{"formula": "K2Ag2Cd2SeS3", "sg": "P1", "xc": "vdW-DF3-opt2", "remark": "doubtful: it includes the strain energy of another functional's geometry", "energy of mixing from KAgCdSe2 and KAgCdS2 in the P2/c structure [meV/atom]": 1.405}